First-principles data

TaFeGe (space group P63mc), (11-20) surface, 6.1 Å film by DFT (PBEsol) (remark: doubtful) -> average DOS within approximately ±0.2 eV of the Fermi level 0.820 states/eV per atom, degree of spin polarisation around E<sub>F</sub> -13.03 %, largest local magnetic moment (spin contribution) 1.949 μ_B
orthorhombic InMgLiO<sub>3</sub> (space group Imm2), S incorporated on the O sublattice (site 3 of 3), site fraction 1/15 by r2SCAN meta-GGA -> calculated width of the largest electronic gap close to E<sub>F</sub> 2.861 eV, calculated electronic gap between occupied and empty levels 2.861 eV
triclinic GaIn<sub>7</sub>PAs<sub>7</sub> (space group P1), neutral vacant As site (site 3 of 7), supercell size: 32 atoms, reference: pure elements by r2SCAN meta-GGA -> E<sub>form</sub> 2.7 eV
rhombohedral Zn<sub>7</sub>Nb<sub>6</sub> (space group R-3m), W incorporated on the Nb sublattice (15-fold site), site fraction 1/24 by SOGGA (remark: doubtful: it includes the strain energy of another functional's geometry) -> ΔE<sub>sub</sub> 0.6 eV
Au7Ag2 (space group P-31m), neutral Au vacancy (next to 2 Ag and 10 Au), 27-atom cell by WC (remark: doubtful) -> average DOS within approximately ±0.4 eV of the Fermi level 0.328 states/eV per atom
orthorhombic Zn<sub>3</sub>Au<sub>4</sub>Pd<sub>2</sub>Mg<sub>3</sub> (space group Imm2) by SevenNet-0 (machine-learned potential) (remark: doubtful: it relaxed to a cell whose proportions differ from the given one's by over 8%) -> arithmetic mean of the Voigt and Reuss shear moduli 10.54 GPa, isotropic Young's modulus in the Voigt–Reuss–Hill (VRH) scheme 30.56 GPa, maximum phonon frequency at Γ (simulation cell) 235.8 cm-1, VRH Poisson's ratio 0.450, longitudinal acoustic velocity (polycrystalline average) 3.280 km s⁻¹, transverse sound velocity v<sub>t</sub> of the polycrystalline aggregate 0.992 km s⁻¹
rhombohedral Sc<sub>2</sub>GeTe (space group R3m), Sb incorporated on the Te sublattice, site fraction 1/7 by DFT (PBEsol) -> ΔE<sub>sub</sub> 1.0 eV
monoclinic AlGa<sub>7</sub>P<sub>8</sub> (space group Pm), neutral vacant Ga site (site 1 of 5), supercell size: 32 atoms, reference: pure elements by HSE06 hybrid DFT (remark: doubtful: it includes the strain energy of another functional's geometry) -> E<sub>form</sub> 5.1 eV
tetragonal AlIn<sub>4</sub>Mg<sub>5</sub> (space group P4/mmm) by r2SCAN meta-GGA -> average DOS within approximately ±0.2 eV of the Fermi level 0.341 states/eV per atom
trigonal FeC<sub>6</sub>Sn<sub>2</sub>N<sub>6</sub> (space group P-3), two-dimensional (2D) nanosheet, number of layers: 2 by r2SCAN+D3(BJ) -> valence band maximum below the vacuum level 5.6 eV
trigonal Ga<sub>8</sub>TeSe<sub>6</sub>S (space group P3m1), neutral vacant Se site (site 5 of 6), cell size N<sub>atoms</sub> = 48 by HSE06+D3(BJ) -> calculated width of the largest electronic gap close to E<sub>F</sub> 0.780 eV, calculated electronic gap between occupied and empty levels 0.780 eV
Rb5NaO2Te (space group P4/mmm), neutral Te-on-Na antisite, 36-atom cell, from the pure elements by r2SCAN+D3(BJ)-ATM -> E<sub>form</sub> -0.5 eV
trigonal Cs<sub>2</sub>SiH<sub>6</sub> (space group P-3m1) by SCAN (remark: doubtful: it includes the strain energy of another functional's geometry) -> enthalpy of formation -0.3 eV per atom
Mn3Si4 (space group I4/mmm) by GAM -> average DOS within approximately ±0.4 eV of the Fermi level 0.545 states/eV per atom, degree of spin polarisation around E<sub>F</sub> -34.35 %, largest local magnetic moment (spin contribution) 0.787 μ_B
monoclinic HgCu<sub>2</sub>GeSe<sub>2</sub>Te<sub>2</sub> (space group C2), Cl incorporated on the Te sublattice, site fraction 1/8 by r2SCAN+SOC -> average DOS within approximately ±0.4 eV of the Fermi level 0.286 states/eV per atom
trigonal Hf<sub>3</sub>GeCN (space group P-3m1) by r2SCAN+SOC -> average DOS within approximately ±0.4 eV of the Fermi level 0.297 states/eV per atom
tetragonal Ga<sub>2</sub>CuPdCa(100) surface (space group I-4m2), 6.4 Å thick film by HSE06 hybrid DFT -> work function 3.7 eV
monoclinic Al<sub>2</sub>CaO<sub>4</sub> (space group P2<sub>1</sub>/m) by DSH -> calculated width of the largest electronic gap close to E<sub>F</sub> 8.720 eV, calculated electronic gap between occupied and empty levels 8.720 eV
orthorhombic YLaGe<sub>3</sub>(001) surface (space group Cmcm), 4.0 Å thick film by HSE06 hybrid DFT -> average DOS within approximately ±0.2 eV of the Fermi level 0.550 states/eV per atom
cubic TaGe(001) surface (space group P2<sub>1</sub>3), 12.7 Å thick film by DFT (PBEsol) -> average DOS within approximately ±0.2 eV of the Fermi level 0.429 states/eV per atom
Au3ZnSn3 (space group R-3), (11-20) surface, 7.9 Å film by HSE06 hybrid DFT -> work function 4.3 eV
CaAuAl (space group P4/nmm), Pb substituting for Al, 1 in 8 by v2-sregTM -> average DOS within approximately ±0.4 eV of the Fermi level 0.442 states/eV per atom
rhombohedral MoTa<sub>2</sub>HfC<sub>3</sub> (space group R3m), Nb incorporated on the Ta sublattice (site 1 of 2), site fraction 1/8 by r2SCAN meta-GGA -> ΔE<sub>sub</sub> 0.2 eV
BaTi2AlO6 (space group Cm), neutral Ti vacancy (6-fold site), 30-atom cell by DFT (PBEsol) -> average DOS within approximately ±0.4 eV of the Fermi level 0.051 states/eV per atom, degree of spin polarisation around E<sub>F</sub> -35.76 %, total magnetic moment per cell 1 μ_B